With LDA, we obtain for NbTaNaKS6 (space group No. 1) (remark: doubtful: it includes the strain energy of another functional's geometry) an energy of mixing from KNaNb2S6 and KNaTa2S6 in the Cm structure of 0.360 meV/atom.